Simulation summary

According to rev-vdW-DF2, MoO2Br adsorbed on Mo(110) precovered with 10.7 O per nm² (1.12 nm² cell) (remark: the layer rearranges into a higher form than its reference, and a lower one may exist; the layer has a lower arrangement that the search missed) has a shortest Br-Mo distance (adsorbate Br, surface Mo) of 2.85 angstrom.